First-principles data

When K4Ni(N3)6·2H2O [#2] is calculated with r2SCAN shifted to the HSE06 gap, the static index of refraction (electronic only) is 1.75, the high-frequency dielectric constant is 3.07, the n(589 nm) is 1.79, the optical anisotropy Δn in the long-wavelength limit is 0.492, the optical anisotropy Δn (589 nm) is 0.536 and the Vd is 27.
When AgInSiSe4 [#82] is calculated with r2SCAN+rVV10 shifted to the HSE06 gap, the static index of refraction (electronic only) is 2.55, the high-frequency dielectric constant is 6.51, the n(589 nm) is 2.78, the optical anisotropy Δn in the long-wavelength limit is 0.054, the optical anisotropy Δn (589 nm) is 0.065 and the direct absorption onset at α = 1 μm⁻¹ is 2.51 eV.
We ran r2SCAN+rVV10 shifted to the HSE06 gap on C12H16Cl4CuN2 [#15] and found that its static index of refraction (electronic only) is 1.71, its high-frequency dielectric constant is 2.92, its n(589 nm) is 1.74, its optical anisotropy Δn in the long-wavelength limit is 0.203, its optical anisotropy Δn (589 nm) is 0.216 and its Vd is 22.
When K6O(PO4)Cl [#216] is calculated with r2SCAN shifted to the HSE06 gap, the static index of refraction (electronic only) is 1.54, the high-frequency dielectric constant is 2.38, the n(589 nm) is 1.57, the Vd is 24, the direct absorption onset at α = 1 μm⁻¹ is 3.33 eV and the theoretical energy difference ΔE (absorption onset minus band gap) is 0.07 eV.
We ran r2SCAN shifted to the HSE06 gap on Sm2Zn(SO4)2(TeO3)2 [P-1] and found that its static index of refraction (electronic only) is 1.80, its high-frequency dielectric constant is 3.26, its n(589 nm) is 1.83, its optical anisotropy Δn in the long-wavelength limit is 0.080, its optical anisotropy Δn (589 nm) is 0.089 and its Vd is 45.
We ran r2SCAN shifted to the HSE06 gap on URuS3 [#62] and found that its static index of refraction (electronic only) is 3.74, its high-frequency dielectric constant is 14.0, its n(589 nm) is 4.36, its optical anisotropy Δn in the long-wavelength limit is 0.220, its optical anisotropy Δn (589 nm) is 1.322 and its direct absorption onset at α = 1 μm⁻¹ is 1.61 eV.
We ran r2SCAN+rVV10 shifted to the HSE06 gap on NbSe2Br2 [#12] and found that its static index of refraction (electronic only) is 2.63, its high-frequency dielectric constant is 6.90, its n(589 nm) is 2.86, its optical anisotropy Δn in the long-wavelength limit is 0.246, its optical anisotropy Δn (589 nm) is 0.352 and its direct absorption onset at α = 1 μm⁻¹ is 1.83 eV.
We ran r2SCAN+U shifted to the HSE06 gap on Ag2CoMnCl6 [#146] and found that its static index of refraction (electronic only) is 1.92, its high-frequency dielectric constant is 3.67, its n(589 nm) is 1.96, its optical anisotropy Δn in the long-wavelength limit is 0.042, its optical anisotropy Δn (589 nm) is 0.046 and its Vd is 31.